First-principles data

clean (112̄0) GaN, reaction PH3(g) → PH2* + H* (dissociative adsorption; PH2 goes to the Ga atom and H to the N atom) at two bonded surface atoms (bare Ga and bare N), cell area 1.14 nm² by r²SCAN+rVV10 -> newly formed P–Ga bond distance in the final state 2.32 Å, newly formed H–N bond distance in the final state 1.02 Å
clean GaAs (110) facet, reaction PH3(g) → PH2* + H* (dissociative adsorption; PH2 goes to the Ga atom and H to the Bi atom) at two bonded surface atoms (bare Ga and bare Bi), 1.35 nm² supercell by r²SCAN+rVV10 -> new P-Ga bond length in the product 2.34 Å, new H-Bi bond length in the product 1.85 Å